DFT results

At the r²SCAN+SOC level, Sc2GaP in Cmcm (remark: doubtful: it includes the strain energy of another functional's geometry) shows a formation energy of -1.20 eV/atom. At the DFT (PBEsol) level, ordered CuGaSe1.5Te0.5 in C2, #5 shows a volume of 22.7 Å³/atom. At the DFT (PBEsol) level, Nb2RhSi2 in P4/mbm shows a volume of 14.7 Å³/atom. According to r2SCAN meta-GGA, ordered Mg0.25Hg0.75S0.75Te0.25 in Pmn21, #31 has a formation energy of -0.52 eV/atom. At the HSE06 hybrid DFT level, ordered In0.875Al0.125As in F-43m, #216 shows a volume of 27.7 Å³/atom. According to SevenNet-l3i5 (machine-learned potential), CaMnF6 in R-3, #148 ((0001) in-plane biaxial strain of +0.5%) (remark: without LO-TO splitting) has a highest zone-center phonon of 594 cm-1. At the HSE06+D3(BJ) level, Sb2AsS2 in C2/m, #12 (2 GPa) shows a calculated band gap of 0.20 eV. At the MS2 level, ordered Sc0.5In0.25Al0.25N in R3m, #160 shows a calculated band gap of 1.29 eV.